Calculated properties

We ran transition-state theory on HSE06-D3(BJ)//r2SCAN+rVV10 on the reaction O-H* + Hf(NO3)4 → O-Hf(NO3)3* + HNO3 at a full inhibitor layer of aniline (bound by aniline + OH* → C6H6N* + H2O; 4.2 per nm²) on a-HfO2 (6.7 OH/nm²) (1.19 nm² slab cell, gas phase at 10 Pa) (remark: not checked against measurements; a surface atom is drawn up, over an unknown barrier; from a constrained structure, not a true saddle; its electronic state is in doubt; one patch of a glass that a learned potential made; the top may be a constrained point on the way into the layer; with estimated vibrations) and found that its common logarithm of the forward reaction rate coefficient (per second, from the adsorbed state) at 250 °C is -15.7.